DFT results

[r2SCAN+rVV10] CmOI (P4/nmm): formation enthalpy = -2.9 eV atom⁻¹
[r2SCAN] HfTi2N4 (C2/m): formation enthalpy = -1.7 eV atom⁻¹
[r2SCAN] MoFe₃Au₃ZnSn (P4mm): formation enthalpy = 0.0 eV atom⁻¹
[r2SCAN] Ca₂LaGaS₅ (Pnma): formation enthalpy = -1.9 eV atom⁻¹
[r2SCAN+rVV10] SrAl₂F₈ (Cmmm): formation enthalpy = -4.0 eV atom⁻¹
[r2SCAN] ScGaO (P-3): formation enthalpy = -2.3 eV atom⁻¹
[r2SCAN+rVV10] Hf₃BN₅ (Pnma): formation enthalpy = -1.8 eV atom⁻¹
[r2SCAN] CaMo₄Au₂ (P4mm): formation enthalpy = 0.0 eV atom⁻¹
[r2SCAN+rVV10] SnIr₂O₇ (C222₁): formation enthalpy = -1.1 eV atom⁻¹
[r2SCAN] InMo₃N₅ (P3m1): formation enthalpy = -0.4 eV atom⁻¹
[r2SCAN] lanthanum monofluoride (P4₂/m): formation enthalpy = -2.7 eV atom⁻¹
[r2SCAN] Hf₂Ti₃Fe₆Co₂Sn₃ (R-3m): formation enthalpy = -0.2 eV atom⁻¹
[r2SCAN] indium suboxide (P-3m1): formation enthalpy = -1.0 eV atom⁻¹
[r2SCAN+rVV10] La2AlSe5 (P1): formation enthalpy = -1.8 eV atom⁻¹
[r2SCAN] Hf₄NiB (P6₃/mmc): formation enthalpy = -0.2 eV atom⁻¹
[r2SCAN+rVV10] LaNbF₇ (C2/m): formation enthalpy = -3.8 eV atom⁻¹
[r2SCAN+U] Mn₂IF₃ (C2): formation enthalpy = -2.3 eV atom⁻¹
[r2SCAN] Y₄AgGa₃ (P-1): formation enthalpy = -0.6 eV atom⁻¹
[r2SCAN] Ti6MnGe (Pmmn): formation enthalpy = -0.2 eV atom⁻¹
[r2SCAN+rVV10] ZnGaTe₂I (Cm): formation enthalpy = -0.5 eV atom⁻¹
[r2SCAN+rVV10] GeMo₂O₇ (P2/c): formation enthalpy = -1.9 eV atom⁻¹
[r2SCAN] RbFeSe2 (C2/c): formation enthalpy = -0.9 eV atom⁻¹
[r2SCAN+rVV10] Sb2SiS5 (P21/c): formation enthalpy = -0.4 eV atom⁻¹
[r2SCAN] Sc₂SiAs (Cmcm), ISPIN = 1: formation enthalpy = -1.2 eV atom⁻¹
[r2SCAN+U] CuPdO₂ (I4₁22): formation enthalpy = -0.8 eV atom⁻¹
[r2SCAN] BaAl2O3(TeO3) (Pmn21): formation enthalpy = -2.6 eV atom⁻¹
[r2SCAN+U] Cu₂ZnMnIn₂O₆ (Pm): formation enthalpy = -1.5 eV atom⁻¹
[r2SCAN] GeTaO₄ (Cmcm): formation enthalpy = -2.3 eV atom⁻¹
[r2SCAN] KTi22N22 (P4/mmm): formation enthalpy = -1.8 eV atom⁻¹
[r2SCAN] platinum dioxide (Pnma), ISPIN = 1: formation enthalpy = -0.6 eV atom⁻¹ [lab value: PtO2 (phase not stated): formation enthalpy = -133.3 kJ/mol]
[r2SCAN] Zr₅N₆ (Cmcm): formation enthalpy = -1.8 eV atom⁻¹
[r2SCAN] SrCu₂Sn₂Bi₄ (P4/mmm): formation enthalpy = 0.0 eV atom⁻¹